1. rhombohedral LaAlO$_{3}$, missing Al atom neighboring the H interstitial: HSE06 (remark: the host may rearrange around v_Al–H_i(+2); the host may rearrange around v_Al(+2); a lower state of v_Al(+2) may be missing; a level of v_Al–H_i may be missing) association energy for Fermi energy at the valence band edge (energy released on pairing) 1.20 eV